Task: estimate the HSE06 (partly with r²SCAN force constants) + T-matrix and Boltzmann transport result for Mg on In's site in ZnInGaO4 (space group R3m) (ordered model, charge +1, no free-carrier scattering, 1e20 defects/cm³) (remark: the same calculation in r2SCAN missed its lab check on dopants that give free carriers; the defect's scattering is probably a little low; the real, disordered material conducts heat much less well).
Answer: mean phonon-defect scattering rate (0.5 THz) 0.054 ns⁻¹ and mean phonon-defect scattering rate (2 THz) 15 ns⁻¹

Task: estimate the r²SCAN molecular dynamics result for one impact of a neutral 75 eV Ar atom on initially bare Si(100), with buckled dimers (p(2×2)), after adding 13.5 F per nm² (incident along the normal, aimed at a point 0.1 Å from the middle of the widest gap between the top atoms, on a line that passes 1.44 Å from F 0.5 Å below the top and 0.89 Å from Si 3.5 Å below the top, slab at 0 K, depths below the host's highest atom, negative above it) (remark: one trajectory, not a mean).
Answer: gain in potential energy (at 0.7 fs) -0.02 eV, gain in potential energy (at 4.1 fs) 0.00 eV, gain in potential energy (at 7.5 fs) 0.24 eV, gain in potential energy (at 10.9 fs) 1.32 eV, gain in potential energy (at 14.4 fs) 4.56 eV and gain in potential energy (at 17.9 fs) 6.64 eV